DFT results

1. Mg₂Cd₂HgTeSe₄ (space group C2, monoclinic), (100) surface plane, t_film = 9.7 Å: HSE06@PBE calculated band gap 1.87 eV
2. PtCoNi₂Al₄ (space group P4mm, tetragonal): GGA-PBE density 7.863 g/cm³, mean distance to the nearest neighbour 2.518 Å, lattice constant a 2.914 Å, lattice constant c 11.92 Å, mean distance from Ni to its 8 nearest neighbours 2.511 Å, mean distance from Co to its 8 nearest neighbours 2.485 Å